Calculations on hexagonal ZnS (space group P6_3mc, no. 186) (WZ, [2-1-10] tension, other σ_ij = 0) with r²SCAN yield a minimum Zn–S distance at maximum stress among atoms that are neighbors in the unstrained crystal of 2.3 Å and a max. Zn-S interatomic distance at max. stress (zero-strain neighbor list) of 2.58 Å.